TPSS gives CaIr₂In₂ (I4/mmm) (+3% [001] uniaxial strain) a DOS within ~0.2 eV of E_F of 0.472 states/eV per atom, a strain energy per atom of 4.460 meV per atom and an applied uniaxial stress (σ > 0 for tension) of 2.353 GPa.
DFT-HSE06 gives Ta₃Cr₂Mo₄ (P3̄m1) (+0.75% [11̄00] uniaxial strain) a DOS within ~0.2 eV of E_F of 0.471 states/eV per atom, a strain energy per atom of 0.566 meV per atom and an applied uniaxial stress (σ > 0 for tension) of 1.464 GPa.
LDA (VWN) gives CoCuAl (I4mm) a DOS within ~0.2 eV of E_F of 0.497 states/eV per atom and an average Fermi velocity of 3.764 10⁵ m/s.
vdW-DF-cx gives Au2Mg3 (R-3m) a DOS within ~0.2 eV of E_F of 0.365 states/eV per atom.
DFT-r2SCAN gives ZrNi₂P₂ (I4/mmm) a DOS within ~0.2 eV of E_F of 0.332 states/eV per atom.
LDA (VWN) predicts that FeSi-type manganese monosilicide has a DOS within ~0.2 eV of E_F of 0.788 states/eV per atom, an electron spin polarization in an energy window around E_F of -32.76 % and a maximum atom-resolved spin moment of 0.953 μ_B. Measurements on it find an ordered moment of 0.4 μB (cubic B20, for Mn, helimagnetic ordered state).
EV93 gives MnFeCoNi₅ (P4/mmm) a DOS within ~0.2 eV of E_F of 0.702 states/eV per atom, an electron spin polarization in an energy window around E_F of -43.70 % and a maximum atom-resolved spin moment of 3.302 μ_B.
DFT-r2SCAN predicts that W2Ru5Ni (Amm2) (remark: doubtful: the average over energy may be far from the value at the Fermi level itself, and can even change the other way) has a DOS within ~0.2 eV of E_F of 0.631 states/eV per atom.
r2SCAN+rVV10 predicts that Hf₂TaS₂Se₄ (P3m1) (+1.6% strain along the [0001] axis, no transverse cell relaxation) has a DOS within ~0.2 eV of E_F of 0.286 states/eV per atom, a strain energy per atom of 0.553 meV per atom and an applied uniaxial stress (σ > 0 for tension) of 0.559 GPa.
DFT-HSE06 gives Ru₃Ni₇ (C2/m) a DOS within ~0.2 eV of E_F of 0.312 states/eV per atom, an electron spin polarization in an energy window around E_F of -8.40 % and a maximum atom-resolved spin moment of 2.086 μ_B.
vdW-DF-cx gives Ti2W2Co2NiPt (Cmmm) a DOS within ~0.2 eV of E_F of 0.956 states/eV per atom.
DFT-HSE06 predicts that Fe₅Co₂Ni (R3m) (+3.6% biaxial strain in (0001), no Poisson relaxation) has a DOS within ~0.2 eV of E_F of 0.197 states/eV per atom, an electron spin polarization in an energy window around E_F of 19.72 % and a maximum atom-resolved spin moment of 3.325 μ_B.